DFT results

Task: estimate the r2SCAN shifted to the HSE06 gap result for Li3Ce2NpS6 (space group C2/m).
Answer: refractive index at long wavelengths 2.34, electronic permittivity 5.46, refractive index at 589 nm 2.56, birefringence at long wavelengths 0.220, birefringence at 589 nm 0.405 and onset of direct absorption at 1 per μm 2.15 eV